Computed values

Task: estimate the DFT (r2SCAN) result for wurtzite-structure ZnO with 16.7% of its cation sites occupied by Be (stress-free, Zn40Be8O48 SQS supercell, one configuration, monodomain) (remark: the same calculation in r2SCAN+rVV10 missed its lab check).
Answer: piezoelectric strain coefficient d33 8.7 pm/V, piezoelectric strain coefficient d31 -4.4 pm/V, piezoelectric strain coefficient d15 -9.4 pm/V and effective piezoelectric coefficient d33,f of a clamped film along c 4.68 pm/V

Task: estimate the DFT (LDA) result for polar orthorhombic (Pca21) ZrO2 with Lu on 18.8% of the cation sites and compensating vacancies on 4.69% of the O sites (stress-free, one quasi-random Zr26Lu6O61 cell, single domain, axis 1 the long one and 3 along the polarization as counted from fluorite) (remark: not checked against measurements; the polar phase is strongly distorted; functionals disagree widely).
Answer: piezoelectric strain coefficient d33 -0.6 pm/V and effective piezoelectric coefficient d33,f of a clamped film along c -0.37 pm/V

Q: What does DFT (LDA) give for wurtzite Al0.75Sc0.25N with substitutional Be on 18.8% of cations, charge-compensated by N vacancies on 6.25% of the N sublattice (stress-free, Al27Sc12Be9N45 SQS supercell, one configuration, monodomain) (remark: the same calculation in r2SCAN+rVV10 missed its lab check)?
A: The piezoelectric strain coefficient d33 is 38.1 pm/V, the piezoelectric strain coefficient d31 is -13.5 pm/V, the piezoelectric strain coefficient d15 is -1.1 pm/V and the effective piezoelectric coefficient d33,f of a clamped film along c is 17.39 pm/V.

Q: What does DFT (PBEsol) give for wurtzite AlN with Zn on 33.3% of the cation sites and Ta on 16.7% of the cation sites (stress-free, one quasi-random Al24Zn16Ta8N48 cell, single domain) (remark: the same calculation in r2SCAN+rVV10 missed its lab check; linear only in small strains)?
A: The piezoelectric strain coefficient d33 is 16.4 pm/V, the piezoelectric strain coefficient d31 is -5.3 pm/V, the piezoelectric strain coefficient d15 is -3.1 pm/V and the effective piezoelectric coefficient d33,f of a clamped film along c is 10.74 pm/V.

Q: What does DFT (PBEsol) give for polar orthorhombic (Pca21) ZrO2 with Al on 12.5% of the cation sites and compensating vacancies on 3.12% of the O sites, with the dopants filling adjacent cation planes in turn, normal to the polar phase's a axis (stress-free, Zr28Al4O62 cell, single domain, axis 1 the long one and 3 along the polarization as counted from fluorite) (remark: not checked against measurements; the polar phase is strongly distorted)?
A: The piezoelectric strain coefficient d33 is -4.9 pm/V, the piezoelectric strain coefficient d31 is 10.0 pm/V, the piezoelectric strain coefficient d32 is -12.8 pm/V, the piezoelectric strain coefficient d15 is 0.1 pm/V, the piezoelectric strain coefficient d24 is 19.9 pm/V and the effective piezoelectric coefficient d33,f of a clamped film along c is -5.65 pm/V.

Task: estimate the DFT (LDA) result for wurtzite AlN with Zr on 18.8% of the cation sites and compensating vacancies on 6.25% of the cation sites (stress-free, one quasi-random Al36Zr9N48 cell, single domain) (remark: the same calculation in r2SCAN+rVV10 missed its lab check).
Answer: piezoelectric strain coefficient d33 14.7 pm/V, piezoelectric strain coefficient d31 -5.6 pm/V, piezoelectric strain coefficient d15 -3.7 pm/V and effective piezoelectric coefficient d33,f of a clamped film along c 9.11 pm/V

Task: estimate the hybrid DFT (HSE06) result for calcium- and tin-codoped wurtzite GaN, with 25% and 25% of cation sites occupied, respectively (stress-free, Ga24Ca12Sn12N48 SQS supercell, one configuration, monodomain) (remark: the same calculation in r2SCAN+rVV10 missed its lab check).
Answer: piezoelectric strain coefficient d33 8.8 pm/V, piezoelectric strain coefficient d31 -4.0 pm/V, piezoelectric strain coefficient d15 -4.9 pm/V and effective piezoelectric coefficient d33,f of a clamped film along c 5.44 pm/V

Task: estimate the DFT (r2SCAN) result for polar orthorhombic (Pca21) Hf0.5Zr0.5O2 with Lu on 6.25% of the cation sites and Ta on 6.25% of the cation sites (stress-free, one quasi-random Hf14Zr14Lu2Ta2O64 cell, single domain, axis 1 the long one and 3 along the polarization as counted from fluorite) (remark: not checked against measurements).
Answer: piezoelectric strain coefficient d33 -1.7 pm/V, piezoelectric strain coefficient d31 -4.2 pm/V, piezoelectric strain coefficient d32 -2.1 pm/V, piezoelectric strain coefficient d15 -3.6 pm/V, piezoelectric strain coefficient d24 7.7 pm/V and effective piezoelectric coefficient d33,f of a clamped film along c -3.54 pm/V